DFT results

| Crystal | Case | Method | Remark | Core-level O 1s binding-energy shift (relative to O bonded to 2 H in gaseous H2O) [eV] |
|---|---|---|---|---|
| amorphous InGaZnO4 bearing 6.9 OH groups per square nanometer | O atom (in Cl4HOSi2; bonded to H and Si; donating an H bond to O) of the adsorbed product of the step O-Si(SiCl3)Cl2* + H2O → O-Si(SiCl3)Cl(OH)* + HCl (earlier: Si2Cl6 binds at O-H and loses Cl as HCl; SiCl3 = trichlorosilyl), adsorption density 0.86 nm⁻² | PBEsol ΔSCF on r2SCAN+rVV10 geometries | not checked against measurements; one small patch, and a learned potential made the glass; the surface is metastable, as it has a lower form; the product may have lower forms | -3.19 |